DFT results

[WC] Ta2AlScO8 (space group Cmmm): average volume per atom = 11 Å³ per atom
[PBEsol+DMFT] MoW2Si (space group P42/mmc): largest paramagnetic-state d-shell local moment at long times = 0.017 μ_B, maximum instantaneous local moment of a d shell = 1.731 μ_B, quasiparticle mass enhancement = 1.032
[r2SCAN] stannite SnCu2BeSe4: average volume per atom = 22 Å³ per atom
[SevenNet-l3i5 (machine-learned potential)] Mo2Si (space group I4/mcm) (remark: without LO-TO splitting): highest optical phonon frequency at Γ = 427 cm^-1
[r2SCAN] Au2PdIn (space group I4/mmm): ΔHf = -0.3 eV/atom
[r2SCAN] wurtzite magnesium selenide (space group P63mc), (11-20) plane strained biaxially by +1.2%: ε⊥ (normal to the (11-20) plane) = -1.153 %
[PBEsol] Zn2Fe2Ge (space group P-3m1): C13 = 42.96 GPa, C33 = 230.4 GPa, C44 = 31.54 GPa, max. atomic spin moment ms = 1.861 μ_B, Voigt-Reuss-Hill Poisson ratio ν_VRH = 0.321, speed of sound (longitudinal, polycrystalline) = 4.907 km/s
[PBEsol+D3(BJ)] ordered MgSe0.2Te0.8 (space group I-4m2): B0 = 42 GPa
[PBEsol] Rh3ZrY2 (space group P-3m1): electronic density of states near the Fermi level (within about 0.2 eV) = 0.659 states/eV per atom, Voigt–Reuss–Hill shear modulus = 35.59 GPa, VRH-averaged elastic modulus E = 98.07 GPa, C11 = 191.6 GPa, C12 = 116.5 GPa, C13 = 104.7 GPa
[HLE17] Ba6GeO8 (space group Fm-3m): electron band mass = 0.51 m_0
[r2SCAN] Cu3WNbTa (space group Pm): average distance from the Cu site to its first coordination shell = 2.835 Å
[r2SCAN] MgRb2C2O6 (space group R-3m): ΔHf = -2.1 eV/atom
[PBEsol] BiAuS2 (space group R-3m), (0001) plane strained biaxially by +0.75%: strain energy per atom = 0.435 meV/atom, average in-plane stress (tensile positive) = 0.328 GPa
[PBEsol+D3(BJ)] GaIn2P3 (space group P3m1): average volume per atom = 23 Å³ per atom
[PET-MAD-S 1.6 (machine-learned potential)] Pd4Y3LaO10 (space group Pm), (001) plane strained biaxially by -2.4%: strain energy per atom = 11.51 meV/atom, average in-plane stress (tensile positive) = -6.182 GPa
[PBEsol] ordered NaInSe0.5Te1.5 (space group C2): transverse acoustic velocity vT in polycrystalline form = 1.116 km/s, ΘD (elastic) = 114.2 K